Within r2SCAN, GdMg2Ni9 [R-3m, No. 166] is found to have a nearest-neighbour Ni–Ni distance of 2.38 Å, a closest Gd–Ni contact distance of 2.78 Å and a closest Mg–Ni contact distance of 2.78 Å.
BaY2GeN4 [Cmcm] was studied in r2SCAN, where its closest Ge–N contact distance equals 1.82 Å, its closest Y–N contact distance equals 2.30 Å and its closest Ba–N contact distance equals 2.84 Å.
Sb2O3(TeO3)2 [P21/c] was studied in r2SCAN, where its closest Te–O contact distance equals 1.87 Å and its closest Sb–O contact distance equals 1.90 Å.
Within r2SCAN, SrYAuS3 [P21/m] is found to have a closest Au–S contact distance of 2.52 Å, a closest Y–S contact distance of 2.73 Å and a closest Sr–S contact distance of 3.01 Å.
Within r2SCAN, rubidium hexafluoroantimonate [R-3, No. 148] is found to have a closest Sb–F contact distance of 1.90 Å and a closest Rb–F contact distance of 2.95 Å.
Mg8PdGa2 [C2/m, No. 12] was studied in r2SCAN, where its closest Mg–Pd contact distance equals 2.68 Å and its closest Mg–Ga contact distance equals 2.78 Å.
Within r2SCAN, HfCrFe [Imma, No. 74] is found to have a nearest-neighbour Cr–Cr distance of 2.48 Å, a nearest-neighbour Fe–Fe distance of 2.51 Å and a closest Hf–Fe contact distance of 2.93 Å.
LaY2As3 [P-3m1, No. 164] was studied in r2SCAN+rVV10, where its closest Y–As contact distance equals 2.93 Å and its closest La–As contact distance equals 3.04 Å.
KCeTiO4 [P4/nmm, No. 129] was studied in r2SCAN+U, where its closest Ti–O contact distance equals 1.75 Å, its closest Ce–O contact distance equals 2.32 Å and its closest K–O contact distance equals 2.72 Å.
C12H12N2O4S2 [C2/c, No. 15] was studied in r2SCAN+rVV10, where its closest H–N contact distance equals 1.02 Å, its closest C–H contact distance equals 1.08 Å, its closest C–O contact distance equals 1.22 Å, its nearest-neighbour C–C distance equals 1.39 Å and its closest C–S contact distance equals 1.65 Å.
Within r2SCAN, NiRh2Ir8 [C2/m] is found to have a nearest-neighbour Ir–Ir distance of 2.66 Å, a closest Ni–Ir contact distance of 2.68 Å and a closest Rh–Ir contact distance of 2.68 Å.
Within r2SCAN+U, Rb3Ca2UO6 [C2/m, No. 12] is found to have a closest U–O contact distance of 2.18 Å, a closest Ca–O contact distance of 2.41 Å and a closest Rb–O contact distance of 2.85 Å.
Sc4Ni3Cu2 [C2/m, No. 12] was studied in r2SCAN, where its nearest-neighbour Ni–Ni distance equals 2.34 Å, its closest Sc–Ni contact distance equals 2.50 Å and its closest Ni–Cu contact distance equals 2.54 Å.
Within r2SCAN, CaMg4Zn2 [P42/mnm, No. 136] is found to have a closest Mg–Zn contact distance of 2.78 Å and a closest Ca–Zn contact distance of 3.31 Å.
Within r2SCAN+rVV10, SrLaI4 [C2/c, No. 15] is found to have a closest La–I contact distance of 3.30 Å and a closest Sr–I contact distance of 3.33 Å.
Within r2SCAN, ordered TaW1.5Mo0.5 [Cmmm, No. 65] is found to have a closest W–Mo contact distance of 2.74 Å and a closest Ta–W contact distance of 2.76 Å.
Within r2SCAN+rVV10, KI2Br6 [C2/c, No. 15] is found to have a nearest-neighbour Br–Br distance of 2.58 Å, a closest I–Br contact distance of 2.64 Å and a closest K–Br contact distance of 3.39 Å.
C4H20MnN4Te2 [C2/c, No. 15] was studied in r2SCAN+rVV10, where its closest N–H contact distance equals 1.02 Å, its closest H–C contact distance equals 1.09 Å, its closest N–Mn contact distance equals 2.27 Å and its closest H–Te contact distance equals 2.77 Å.
Within r2SCAN, NaTlRuF6 [P312] is found to have a closest Ru–F contact distance of 1.93 Å, a closest Na–F contact distance of 2.30 Å and a closest Tl–F contact distance of 2.77 Å.
LaCoP [I41md, No. 109] was studied in r2SCAN, where its closest Co–P contact distance equals 2.30 Å and its closest La–P contact distance equals 3.10 Å.
Within r2SCAN+rVV10, RbK2NaBr4 [Cmcm, No. 63] is found to have a closest Na–Br contact distance of 2.76 Å, a closest K–Br contact distance of 3.18 Å and a closest Rb–Br contact distance of 3.50 Å.
Within r2SCAN+U, MgFeVO4 [P41] is found to have a closest Mg–O contact distance of 1.96 Å, a closest V–O contact distance of 1.99 Å and a closest Fe–O contact distance of 2.00 Å.
Ti8GaSb2 [C2/m] was studied in r2SCAN, where its nearest-neighbour Ti–Ti distance equals 2.72 Å, its closest Ti–Ga contact distance equals 2.79 Å and its closest Ti–Sb contact distance equals 2.82 Å.
PbNiIn2O6 [R3, No. 146] was studied in r2SCAN+U, where its closest Ni–O contact distance equals 2.08 Å, its closest In–O contact distance equals 2.12 Å and its closest Pb–O contact distance equals 2.14 Å.